AlRuFeP (Pmm2), periodic 1/1 multilayer | SevenNet-l3i5 (machine-learned potential) | volume: 13.4 Å³ per atom
TiTaMo4 (F-43m) | r2SCAN | volume: 16.9 Å³ per atom